{"formula": "ScHf2Co3", "sg": "P-3m1", "xc": "r²SCAN", "μ_Sc [Bohr magnetons]": -0.25}
{"formula": "Zr4FeRh", "sg": "I422", "xc": "r²SCAN", "product of resistivity and electron mean free path along the least favourable axis [×10⁻¹⁶ Ω m²]": 17.0, "spin polarization of the current [%]": 13}
{"formula": "Li3NiFe3O8", "sg": "R-3m", "xc": "r2SCAN+U", "number of electrons in occupied 3d states per Ni atom": 8.0, "band center ε_3d − E_VBM of occupied Ni states [eV]": -4.10, "number of electrons in occupied 3d states per Fe atom": 5.7, "band center ε_3d − E_VBM of occupied Fe states [eV]": -5.87, "number of electrons in occupied 2p states per O atom": 5.1, "band center ε_2p − E_VBM of occupied O states [eV]": -2.99}
{"formula": "Y6BiP3Se2", "sg": "C2/m", "xc": "r²SCAN", "elastic constant C11 [GPa]": 177, "elastic constant C12 [GPa]": 28.9, "elastic constant C13 [GPa]": 35.4, "elastic constant C22 [GPa]": 150, "elastic constant C23 [GPa]": 65.1, "elastic constant C33 [GPa]": 142}
{"formula": "La6TeO12", "sg": "R-3", "xc": "r²SCAN", "elastic constant C11 [GPa]": 202, "elastic constant C12 [GPa]": 101, "elastic constant C13 [GPa]": 85.7, "elastic constant C33 [GPa]": 216, "elastic constant C44 [GPa]": 54.0, "elastic constant C14 [GPa]": -0.1}
{"formula": "NiPd14Te", "sg": "Amm2", "xc": "HSE06", "calculated Eg [eV]": 0.00}
{"formula": "Ba2Zn4InGa3", "sg": "P-4m2", "xc": "r²SCAN", "remark": "metallic, and in good metals electrons carry most of the heat", "Pugh ratio (K/G)": 1.53, "speed of longitudinal sound waves [km s⁻¹]": 3.92, "transverse elastic wave velocity vt [km s⁻¹]": 2.32, "mean sound speed [km s⁻¹]": 2.56, "Debye temperature TD [K]": 269, "minimum lattice thermal conductivity [W/(m K)]": 0.59}
{"formula": "Mg2CuAu8", "sg": "Immm", "xc": "r²SCAN", "Mg-site Vzz [×10²¹ V/m²]": -1.21, "Mg-site field-gradient asymmetry parameter": 0.26, "modulus of the magnesium nuclear quadrupole coupling e²Qq/h [MHz]": 5.83, "maximum magnesium nuclear quadrupole resonance (NQR) frequency [MHz]": 1.73, "Cu-site Vzz [×10²¹ V/m²]": 1.00, "Cu-site field-gradient asymmetry parameter": 0.12}